Calculated properties

| crystal | theory | remark | desorption rate constant at 200 °C, log10(k/s⁻¹) | desorption rate constant at 300 °C, log10(k/s⁻¹) | desorption rate constant at 400 °C, log10(k/s⁻¹) |
|---|---|---|---|---|---|
| HBr adsorbed on Al-terminated D023-ZrAl$_{3}$(110) | detailed balance with unit sticking on r²SCAN+rVV10//rev-vdW-DF2 | the same calculation in rev-vdW-DF2 missed its lab check on binding energies | 11.5 | 11.9 | 12.2 |